DFT results

Task: estimate the PET-OMat-S (machine-learned potential) result for Nb₂TiSe₆ [C2/m] (remark: doubtful: it includes the strain energy of another functional's geometry).
Answer: formation energy -0.90 eV/atom

Task: estimate the DFT-PBEsol result for ordered RbKZnSi₀.₅Ge₀.₅ [Amm2].
Answer: formation energy -0.05 eV/atom

Task: estimate the DFT-HSE06 result for Mg₂GeO₄ [Cmc2₁].
Answer: formation energy -2.35 eV/atom

Task: estimate the r²SCAN+SOC result for Ta₂MoGe₂Si₄ [C2] (remark: doubtful: it includes the strain energy of another functional's geometry).
Answer: formation energy -0.31 eV/atom

Q: What does PET-OMat-S (machine-learned potential) give for Hf2RuPdBi2 [I-42d]?
A: The formation energy is -0.41 eV/atom.

Q: What does DFT-PBEsol give for CoMoP2 [P63/mmc]?
A: The formation energy is -0.74 eV/atom.

Task: estimate the SevenNet-0 (machine-learned potential) result for NiAg₃Cu₂Al₈ [Pm] (remark: doubtful: it relaxed to a cell whose proportions differ from the given one's by over 8%).
Answer: formation energy -0.13 eV/atom

Q: What does BEEF-vdW give for Ti₂TaNi₂Al₅ [P4/mbm] (remark: doubtful: it includes the strain energy of another functional's geometry)?
A: The formation energy is -0.41 eV/atom.

Q: What does SOGGA11 give for Zr₄CoNi [Cmme] (remark: doubtful: it includes the strain energy of another functional's geometry)?
A: The formation energy is -0.30 eV/atom.

Q: What does r²SCAN+D3(BJ) give for W2MoSeS3Te2 [Cm]?
A: The formation energy is -0.65 eV/atom.

Q: What does DFT (LDA) give for CsCuO [I4/mmm]?
A: The formation energy is -1.07 eV/atom.

Task: estimate the DFT-PBEsol result for SrNi₅P₂ [Immm].
Answer: formation energy -0.61 eV/atom